formula; space group; case; theory; remark; isotropic HFCC of ²⁹Si [MHz]; A_dip(²⁹Si) (A∥ = A_iso + 2A_dip) [MHz]
diamond cubic Si; Fd-3m; Ga on Si's site next to In on Si's site, charge -1, spin 1/2, about C3v symmetry, nucleus: Si with 4 Si at 2.35 to 2.36 Å, 5.78 Å from the atom with the most spin, mean of 3 alike; PBEsol on HSE06 geometries; the isotropic part lacks core polarization; -13.3; -1.93